- RuAsTe (space group #14): G0W0 with spin-orbit coupling calculated Eg 1.36 eV